LaSi2TaO8 (I-4m2)
functional: revPBE
remark: doubtful
electron effective mass: 2.33 electron masses